Bi$_{2}$O$_{2}$ClBr, neutral vacant bromine site (Vac$_{\mathrm{Br}}$) in a sheet, with -2% equibiaxial in-plane strain applied to a 24-atom cell by HSE (remark: doubtful) => net spin magnetic moment per cell 0.000 μ_B, highest spin moment of any atom 0.000 μ_B
Mg$_{2}$YAs$_{2}$ (magnesium yttrium arsenide), (11$\bar{2}$0) thin film, around 11 Å in thickness, indices relative to the ordered structure's axes by BLYP => mean density of states in a window of roughly ±0.2 eV centred on E$_{F}$ 0.433 states/eV per atom
Pt$_{4}$Ag intermetallic in C2/m, (100) face, thickness t = 12.2 Å by vdW-DF-cx => electron work function 5.58 eV
CaPd$_{6}$In$_{6}$ intermetallic in Immm by LDA (remark: doubtful: it includes the strain energy of another functional's geometry) => E$_{f}$ -0.57 eV/atom
Ga$_{8}$Te$_{4}$Se$_{3}$S in P1, neutral vacant selenium site (Vac$_{\mathrm{Se}}$) (site 3 of 3), supercell of 32 atoms by HSE06+D3(BJ) => calculated largest gap near E$_{F}$ 0.997 eV, calculated electronic gap between occupied and empty levels 0.997 eV
MnFeAs (manganese iron arsenide) in F$\bar{4}$3m, zinc-on-manganese substitution (Zn$_{\mathrm{Mn}}$), on 1 of 8 sublattice sites by r²SCAN (remark: doubtful) => cell length a 5.647 Å, mean distance between the dopant and its 4 nearest neighbours 2.483 Å, relative change in mean atomic volume 3.219 %
ZrAl$_{3}$ intermetallic in C2/m, scandium-on-zirconium substitution (Sc$_{\mathrm{Zr}}$), on 1 of 8 sublattice sites by GGA-PBEsol => mean density of states in a window of roughly ±0.4 eV centred on E$_{F}$ 0.263 states/eV per atom
ordered Mg$_{0.5}$Hg$_{0.5}$S in Cm, (010) face, thickness t = 3.8 Å by WC => electron affinity χ 3.33 eV
Rb$_{2}$O (rubidium oxide) in R$\bar{3}$m, (11$\bar{2}$0) face, thickness t = 8.3 Å by AM05 => electron affinity χ 0.52 eV
ordered Ba$_{0.5}$Ca$_{1.5}$Ge in Pmc2$_{1}$ by r²SCAN+D3(BJ) => E$_{f}$ -0.73 eV/atom
Ca$_{3}$Ag$_{2}$Zn intermetallic in P4/mmm, (101) face, thickness t = 6.9 Å by LDA (remark: doubtful: it includes the strain energy of another functional's geometry) => surface energy σ 1.15 J/m2
Th$_{2}$S$_{2}$SeH$_{2}$ in R$\bar{3}$m by LDA => electron effective mass 0.71 m0
ScPdGa intermetallic in P$\bar{6}$m2, neutral vacant scandium site (Vac$_{\mathrm{Sc}}$), supercell of 36 atoms by GGA-PBEsol => mean density of states in a window of roughly ±0.4 eV centred on E$_{F}$ 0.654 states/eV per atom
ordered Hf$_{0.75}$Ti$_{0.25}$Bi in Pmmn, 2D sheet, 2L by r²SCAN+SOC => electron work function 4.42 eV
NiCuF6 in R-3, (11-20) surface, 4.9 Å film by r²SCAN+rVV10 => IP 9.59 eV
Zr$_{4}$PtGa$_{3}$ intermetallic in Pmm2 by r²SCAN+SOC => mean density of states in a window of roughly ±0.4 eV centred on E$_{F}$ 0.619 states/eV per atom